DFT results

GGA-PBEsol gives Cd2Ge2As3P (C2) an energy of mixing from CdGeP2 and CdGeAs2 in the I-42d structure of 2.479 meV/atom.
LDA gives orthorhombic CdGeAsP (I2_12_12_1, #24) an energy of mixing from CdGeP2 and CdGeAs2 in the I-42d structure of 5.613 meV/atom.